Task: estimate the DFT (r2SCAN) result for a rock-salt LaS(100) slab (Fm-3m).
Answer: surface energy per unit area 0.6 J m-2

Q: What does DFT (r2SCAN) give for the (0001) surface of ZrTi3 (P63/mmc)?
A: The surface energy per unit area is 2.0 J m-2.

Task: estimate the DFT (r2SCAN) result for a Bi16TiO19(SO3)7(01-1) slab (P1).
Answer: surface energy per unit area 0.5 J m-2

Q: What does DFT (r2SCAN) give for a NiZr4O3(PO4)(P2O7)3(010) slab (P1) (remark: may be polar)?
A: The surface energy per unit area is 0.8 J m-2.

Q: What does DFT (r2SCAN) give for the (101) surface of scandium titanium silicide Sc2Ti3Si4 (Pnma)?
A: The surface energy per unit area is 1.8 J m-2.

Task: estimate the DFT (PBEsol) result for the (010) surface of La-Sn compound La3Sn4 (Cmcm) (differently terminated).
Answer: surface energy per unit area 0.8 J m-2

Task: estimate the DFT (r2SCAN) result for the (10-1) surface of hafnium rhenium oxide Hf15ReO32 (Cm) (remark: may be polar).
Answer: surface energy per unit area 1.4 J m-2

Q: What does DFT (r2SCAN) give for the (10-11) surface of TaCo3 (R-3m)?
A: The surface energy per unit area is 2.7 J m-2.

Task: estimate the DFT (r2SCAN) result for the (100) surface of sodium yttrium iodide NaYI4 (P2/m).
Answer: surface energy per unit area 0.0 J m-2

Q: What does DFT (r2SCAN) give for the (22-1) surface of mercury zinc selenide HgZn2Se3 (Cc)?
A: The surface energy per unit area is 0.4 J m-2.

Q: What does DFT (r2SCAN) give for the (041) surface of K-Au compound K3Au4 (Cmcm)?
A: The surface energy per unit area is 0.3 J m-2.

Q: What does r2SCAN+U give for the (010) surface of lanthanum iron gallium oxide La2FeGaO6 (P21/c)?
A: The surface energy per unit area is 1.2 J m-2.

Task: estimate the DFT (r2SCAN) result for the (321) surface of CaNi7O12 (Im-3).
Answer: surface energy per unit area 1.5 J m-2

Task: estimate the DFT (r2SCAN) result for the (10-14) surface of Pd6Al (R-3m).
Answer: surface energy per unit area 1.6 J m-2

Q: What does DFT (r2SCAN) give for the (011) surface of Fe-Pd compound Fe3Pd13 (Amm2)?
A: The surface energy per unit area is 1.7 J m-2.

Q: What does DFT (r2SCAN) give for an AgAsO2(108) slab (Pbca)?
A: The surface energy per unit area is 0.1 J m-2.